Calculations on MgCdZn2O4 (P3m1) with HSE06 hybrid DFT yield a calculated lowest direct band-gap energy E_dir of 1.913 eV.